tetragonal intermetallic YPd6Zn in P4/mmm, No. 123 | DFT (r2SCAN) | wavelength (dip in reflectance): 610 nm | reflectance (dip in reflectance): 47 %
monoclinic ILaN2Pu in P2_1/m, No. 11 | DFT (r2SCAN) | calculated band gap: 0.78 eV
monoclinic Ca2(SO4)2·H2O in C2, No. 5 | DFT (r2SCAN) | energy above hull: 9 meV/atom | cohesive energy: 4.80 eV/atom | density: 2.75 g/cm³ [observed: density = 2.731 g/cm³ (bassanite, from X-ray cell)]
rhombohedral AsNaTe2Zr2 in R-3m, No. 166 | r²SCAN+rVV10 | quadrupole coupling size (Zr): 6.71 MHz | highest NQR line (Zr): 2.01 MHz | field gradient Vzz (As): 0.39 ×10²¹ V/m² | field gradient's asymmetry (As): 0.00 | quadrupole coupling size (As): 2.94 MHz | highest NQR line (As): 1.47 MHz